Simulation summary

GGA-PBEsol run on Ti3GaVSe8 in R3m finished: formation energy = -1.00 eV/atom
GGA-PBEsol run on Mn-Ni-Pt compound MnNi3Pt in I4mm (remark: not the ground state) finished: formation energy = 0.00 eV/atom
GGA-PBEsol run on Ti4CN3 in Cmmm finished: formation energy = -1.73 eV/atom
GGA-PBEsol run on Nb-Al-Co compound NbAlCo in P63/mmc finished: formation energy = -0.34 eV/atom
MACE-MPA-0 (machine-learned potential) run on Y-Rh-Ga-Sn compound YRh2GaSn in P4/nmm finished: formation energy = -0.75 eV/atom
LDA run on BiCN2F in Cmcm (remark: doubtful: it includes the strain energy of another functional's geometry) finished: formation energy = -0.65 eV/atom
GGA-PBEsol run on Al6Pd5Ni in Immm finished: formation energy = -0.85 eV/atom
OFR2 run on BaScGa2O6 (barium scandium gallium oxide) in R-3 finished: formation energy = -2.34 eV/atom
GGA-PBEsol run on Au2MgSiS3Se in Cm finished: formation energy = -0.48 eV/atom
LAK run on Si2Se3 in P-31m (remark: doubtful: it includes the strain energy of another functional's geometry) finished: formation energy = -0.11 eV/atom
PET-OMat-S (machine-learned potential) run on Ba3Ag3Cd2InGe6 in F222 finished: formation energy = -0.37 eV/atom
LDA run on Ge4SSeTe2 in P-4m2 finished: formation energy = 0.03 eV/atom